Simulation summary

| Compound | System | Method | Remark | Energy change on going from the flat-lying to the heaped or upright form [eV] |
|---|---|---|---|---|
| a 6-atom Pt cluster on monolayer MoSe2 | unreacted with the surface | rev-vdW-DF2 | the same calculation in r2SCAN+rVV10 missed its lab check | -1.01 |
| a 6-atom Ru cluster on α-cristobalite SiO2(101) with 4.9 NH2 per nm² | unreacted with the surface | r²SCAN+rVV10 | this method missed its lab check; an atom lies within the surface; may include a change of the surface itself; the two forms lie at unlike depths, so it's no preference of shape; the flat form may be barely stable, or a saddle; the surface is metastable, as it has a lower form; the flat form isn't level | -5.09 |
| Mn_5 on Ru(0001)-(2×2)-O (0.25 ML, hcp sites) | unreacted adsorbed state | r²SCAN+rVV10 | this method missed its lab check; a larger cell may hold a lower, longer shape; rests on an intact structure that is metastable against reacting with the surface; the slab's magnetism may be an artefact | 1.09 |
| a 5-atom Nb cluster on bare MgO(100) | unreacted with the surface | r²SCAN+rVV10 | this method missed its lab check; the flat form isn't level | -0.87 |
| Mn_4/ZnO(10-10) (wurtzite, bare surface) | unreacted adsorbed state | r²SCAN+rVV10 | this method missed its lab check; rests on an intact structure that is metastable against reacting with the surface; the flat form isn't level | -0.11 |
| Zn_6 on monolayer h-BN | unreacted adsorbed state | DFT-PBEsol | the same calculation in r2SCAN+rVV10 missed its lab check; a larger cell may hold a lower, longer shape | -0.30 |
| cluster of 3 platinum atoms on hydroxylated monoclinic HfO2(-111) with terminal and bridging OH densities of 2.3 and 2.3 per nm² | unreacted adsorbed state | r²SCAN+rVV10 | this method missed its lab check | -0.16 |
| Ti6 cluster on Ag(111) | unreacted adsorbed state | RPBE | the same calculation in r2SCAN+rVV10 missed its lab check; rests on an intact structure that is metastable against reacting with the surface; the program warned about an electronic state | -0.83 |
| Al_5 adsorbed on pristine rutile TiO2(110) | unreacted adsorbed state | r²SCAN+rVV10 | this method missed its lab check; an atom lies within the surface; the lowest form lies wholly beneath the top layer; the two forms lie at unlike depths, so it's no preference of shape; depends on the slab's thickness | 3.53 |
| Sn5 cluster on Pt(111) | unreacted adsorbed state | r²SCAN+rVV10 | this method missed its lab check; the program warned about an electronic state | 2.45 |
| clean TaC(100) surface with an adsorbed Mn_4 cluster | unreacted adsorbed state | r²SCAN+rVV10 | this method missed its lab check | 1.81 |
| Bi_4 on unpassivated Ge(100) p(2×2) (buckled-dimer reconstruction) | unreacted adsorbed state | r²SCAN+rVV10 | this method missed its lab check | 0.31 |
| a 4-atom Mg cluster on bare GaN(10-10) | unreacted with the surface | HSE06+D3(BJ)//r²SCAN+rVV10 | the same calculation in r2SCAN+rVV10 missed its lab check | 0.19 |
| Sn_3 adsorbed on 4H-SiC(0001) precovered with 1 ML of H (one atop each topmost Si) | unreacted adsorbed state | DFT-PBEsol | the same calculation in r2SCAN+rVV10 missed its lab check | -0.04 |
| Nb_6 on graphene | unreacted adsorbed state | DFT-PBEsol | the same calculation in r2SCAN+rVV10 missed its lab check | -2.37 |
| Re_6 cluster on 1L-MoTe2 | unreacted adsorbed state | rev-vdW-DF2 | the same calculation in r2SCAN+rVV10 missed its lab check; rests on an intact structure that is metastable against reacting with the surface | -3.02 |
| clean GaAs(110) surface with an adsorbed Mn_6 cluster | unreacted adsorbed state | rev-vdW-DF2 | the same calculation in r2SCAN+rVV10 missed its lab check; a larger cell may hold a lower, longer shape; rests on an intact structure that is metastable against reacting with the surface; its magnetic state differs between methods; the flat form isn't level | 0.18 |